First-principles data

Sr2Zn4Sn3Bi (P-4m2) was studied in r2SCAN, where its DOS at the Fermi level equals 0.22 per eV per atom.

La3ZnGe (P-1, No. 2) was studied in r2SCAN, where its E_f equals -0.5 eV per atom.